Computed values

- scheelite-type SrZnF4(101) contacted by bcc Nb(110): r2SCAN+rVV10 with HSE06 band edges (remark: this method failed a lab check: a barrier's change between two metals on one substrate) ΦBn 1.23 eV, ΦBp 6.43 eV
- α-FeSi2/SiGe(001) metal-semiconductor junction: r2SCAN with HSE06 band edges ΦBn 0.777 eV, ΦBp 0.257 eV
- orthorhombic Si2CN4(100) contacted by cubic RuAl(110): r2SCAN+rVV10 with HSE06 band edges (remark: this method failed a lab check: a barrier's change between two metals on one substrate) ΦBn 3.55 eV, ΦBp 2.22 eV
- Pm-3m SrTl(100) on C2/m Sc2Si2O7(110): r2SCAN+rVV10 with HSE06 band edges (remark: this method failed a lab check: a barrier's change between two metals on one substrate) ΦBn 0.649 eV, ΦBp 5.74 eV
- Fd-3m LiGa(111) on Pcca BiGaO3(001): r2SCAN+rVV10 with HSE06 band edges (remark: this method failed a lab check: a barrier's change between two metals on one substrate) ΦBn 0.272 eV, ΦBp 2.67 eV
- cubic SrN2O6(111) contacted by fcc Au(111): r2SCAN+rVV10 with HSE06 band edges (remark: this method failed a lab check: a barrier's change between two metals on one substrate) ΦBn 0.745 eV, ΦBp 5.04 eV
- post-perovskite CaPtO3(011) contacted by cubic TiN(100): r2SCAN+rVV10 with HSE06 band edges (remark: this method failed a lab check: a barrier's change between two metals on one substrate) ΦBn 1.31 eV, ΦBp 1.80 eV
- rhombohedral LaAlO3(10-14) contacted by C49 ZrSi2(001): r2SCAN+rVV10 with HSE06 band edges (remark: this method failed a lab check: a barrier's change between two metals on one substrate) ΦBn 1.03 eV, ΦBp 4.21 eV